Simulation summary

At the DFT-r2SCAN level, a Ti_Al-C_N pair in wurtzite AlN (No. 186) (net charge 0 e) (remark: such values missed their lab check) shows a N 1s binding-energy shift from the defect-free crystal in the initial-state approximation (average of 3 atoms 2.4 Å from the defect center) of 0.26 eV, a N 1s binding-energy shift from the defect-free crystal in the initial-state approximation (average of 3 atoms 3.9 Å from the defect center) of -0.10 eV and an initial-state N 1s BE shift vs. pristine bulk (one atom, 4.0 Å from defect center) of 0.23 eV.